[hybrid DFT (HSE06)] Cd2HfO4 (C2/m), +2.25% biaxial strain in the (001) plane, other dimensions held: calculated band gap = 3.02 eV